We ran HSE06 hybrid DFT on Fe8Ir (I4/mmm, no. 139) (remark: doubtful: it relaxed to a cell whose proportions differ from the given one's by over 8%) and found that its magnetic moment is 2.78 μB/atom. When CoP2O6 (P-31m, no. 162) is calculated with optPBE-vdW (remark: not the ground state), the magnetic moment is 0.33 μB/atom. We ran PBEsol+SOC on Mn2CrCl6 (C2/m, no. 12) and found that its magnetic moment is 1.56 μB/atom. When V4O9 (Pnma, no. 62) (+1.5% uniaxial strain along [010], other dimensions held) is calculated with r2SCAN meta-GGA, the magnetic moment is 0.15 μB/atom.